First-principles data

| Compound | Method | Remark | Phonon heat capacity Cv(500 K) in the harmonic approximation [J/(g K)] | Phonon heat capacity Cv(600 K) in the harmonic approximation [J/(g K)] |
|---|---|---|---|---|
| non-crystalline (Al2O3)0.64(La2O3)0.18(Y2O3)0.18 | r2SCAN+rVV10 | a learned potential made the glass | 0.657 | 0.684 |